First-principles data

## rock-salt GaAs in Fm-3m, No. 225
DFT-PBE results
density: 6.117 g/cm³
mean distance to the nearest neighbour: 2.698 Å
lattice constant a: 5.396 Å
shortest distance from Ga to another atom: 2.698 Å
experiment: GaAs (zincblende, F-43m): density 5.316 g/cm³ (300 K)

## Hf3V2S10 in P-3m1
PBE+D3(BJ) results
density: 5.414 g/cm³
mean distance to the nearest neighbour: 2.474 Å
lattice constant a: 3.479 Å
lattice constant c: 28.02 Å
mean distance from the S site to its 3 nearest neighbours: 2.474 Å

## HfTiSiGe in Pm, No. 6
DFT (LDA) results
density: 8.564 g/cm³
mean distance to the nearest neighbour: 2.545 Å
lattice constant a: 5.116 Å
lattice constant b: 3.706 Å
lattice constant c: 6.690 Å
β of the conventional cell: 90.70 °

## NdS (neodymium sulfide) in Fm-3m, No. 225
DFT-PBE results
density: 6.053 g/cm³
mean distance to the nearest neighbour: 2.892 Å
lattice constant a: 5.783 Å
mean distance from the S site to its 6 nearest neighbours: 2.892 Å
experiment: density 6.36 g/cm³ (cubic, theoretical density), a = 5.69 Å (NaCl type)

## Ga2TeS in R-3m, No. 166
DFT-PBEsol results
density: 5.957 g/cm³
mean distance to the nearest neighbour: 2.707 Å
lattice constant a: 3.893 Å
lattice constant c: 19.06 Å
mean distance from the Ga site to its 6 nearest neighbours: 2.755 Å

## Sn2HfZrO6 (tin hafnium zirconium oxide) in R3m, No. 160
DFT-PBEsol results
density: 7.033 g/cm³
mean distance to the nearest neighbour: 2.059 Å
lattice constant a: 5.848 Å
lattice constant c: 14.42 Å

## Mn3NiAs (manganese nickel arsenide) in P4/mmm, No. 123
DFT-PBEsol results
remark: not the ground state
density: 5.909 g/cm³
mean distance to the nearest neighbour: 2.355 Å
lattice constant a: 4.433 Å
lattice constant c: 4.267 Å
mean distance from the As site to its 6 nearest neighbours: 2.189 Å

## Nb2C (niobium carbide) in Fd-3m, No. 227
DFT-PBEsol results
density: 7.915 g/cm³
mean distance to the nearest neighbour: 2.168 Å
lattice constant a: 8.724 Å
mean distance from the Nb site to its 3 nearest neighbours: 2.168 Å
experiment: Nb2C (hexagonal): density 7.8 g/cm³ (298 K)